CaCuLaS2Te in Cmcm / r2SCAN+rVV10 / splitting of the top two valence bands 0.06 eV
IrTiY in P4/nmm / r2SCAN / unscreened Drude plasma frequency ħω_p 3.32 eV / lowest unscreened intraband plasma energy over electric-field directions 3.02 eV / energy of the lowest plasmon mode 12.45 eV / −ε′/ε″ (633 nm) 0.15 / solar absorptance of an opaque sample 51 % / visible light transmittance of a 10 nm film 44 %
Mn2Ta9S6 in P-62m / r2SCAN / partial DOS of Mn 3d states at EF per eV and Mn atom 0.89 / partial DOS of Ta 5d states at EF per eV and Ta atom 0.69 / partial DOS of S 3p states at EF per eV and S atom 0.079
CaIrSb in Pnma / r2SCAN / partial DOS of Ca 3d states at EF per eV and Ca atom 0.26 / partial DOS of Ir 5d states at EF per eV and Ir atom 0.55 / partial DOS of Sb 5s states at EF per eV and Sb atom 0.042 / partial DOS of Sb 5p states at EF per eV and Sb atom 0.39
Fe5Ge in P-3m1 / r2SCAN / number of 3d electrons per iron atom in filled states 6.8 / DOS-weighted average of E − EF over occupied Fe 3d states -2.65 eV / number of 4s electrons per germanium atom in filled states 1.5 / DOS-weighted average of E − EF over occupied Ge 4s states -10.08 eV / number of 4p electrons per germanium atom in filled states 3.4 / DOS-weighted average of E − EF over occupied Ge 4p states -4.67 eV
Cl4H2LaY in P-6m2 / r2SCAN+rVV10 / electron effective mass in the ab plane 3.4 m_e
Au5MnY3 in R-3 / r2SCAN / magnetization M 0.00 μB per atom
KNa2O2Rb in P-3m1 / r2SCAN shifted to the HSE06 gap / photon energy hν at the 1 per micron onset of direct absorption 3.28 eV / computed optical absorption onset relative to Eg 0.03 eV / photon energy hν at the 10 per micron onset of direct absorption 4.23 eV / coefficient of direct absorption for 589 nm light 0.00 per μm / η_max of an ideal 0.5 μm thick solar cell (direct transitions only) 2.4 %